Simulation summary

GGA-PBEsol gives cubic Ba$_{2}$FeO$_{6}$Ru (Fm-3m) (uniaxially strained by +0.75% along [111]) an atomic volume of 12.6 Å³ per atom. r2SCAN+rVV10 predicts that cubic C$_{4}$H$_{12}$Br$_{4}$FeAs (F-43m) (at 2 gigapascals) has a hole eff. mass (directional harmonic avg.) of 0.864 m_0 and a highest spin magnetic moment among all atomic sites of 3.829 Bohr magnetons. GGA-PBEsol gives cubic FeIr$_{3}$ (Pm-3m) (under biaxial strain of +0.75% in the (111) plane) a net magnetization of 0.00 μB/atom. HSEsol gives tetragonal CdPt$_{6}$Sc (P4/mmm) a B$_{0}$ of 234 GPa. B1WC gives orthorhombic GaN$_{4}$ScY$_{2}$ (Cmmm) a computed minimum vertical band gap of 1.628 eV. OFR2 predicts that trigonal MoS$_{2}$Se$_{4}$Sn$_{2}$ (P3m1) (at 6 gigapascals) has a DOS near E$_{F}$ (about ±0.2 eV) of 0.167 states/eV per atom. evGW0@PBEsol predicts that hexagonal Bi$_{2}$O$_{9}$Si$_{3}$ (P6$_{3}$/m) (at 6 gigapascals) has a computed band gap E$_{g}$ of 5.55 eV. r²SCAN predicts that tetragonal SiTaTi (I4/mmm) has a D$_{calc}$ of 8.584 g/cm3, an average nearest-neighbor distance of 2.611 Å, a lattice parameter a of 3.763 Å, a c-axis length of 14.04 Å and an average nearest-neighbor distance at the 5-coordinate Ti site of 2.682 Å. r²SCAN predicts that InGa3Al2N6 (R3) has an atomic volume of 11.7 Å³ per atom. r²SCAN predicts that rhombohedral B$_{2}$CPu (R-3m) has a DOS near E$_{F}$ (about ±0.4 eV) of 0.609 states/eV per atom, an electron spin polarization in an energy window around E$_{F}$ of 65.33 % and a highest spin magnetic moment among all atomic sites of 4.345 Bohr magnetons. r²SCAN gives orthorhombic CCr$_{2}$N (Ama2) an atomic volume of 8.2 Å³ per atom. PET-OMat-S (machine-learned potential) predicts that orthorhombic Mg$_{4}$PdRh (Cmmm) has a Voigt–Reuss–Hill shear modulus of 34.82 GPa, a Hill-averaged Young's modulus of 87.78 GPa, a Voigt-Reuss-Hill Poisson ratio ν$_{VRH}$ of 0.260, a longitudinal wave velocity of the polycrystalline aggregate of 4.737 km s⁻¹, a transverse acoustic velocity v$_{T}$ in polycrystalline form of 2.696 km s⁻¹ and an elastic Debye temperature θ$_{D}$ of 342.3 K.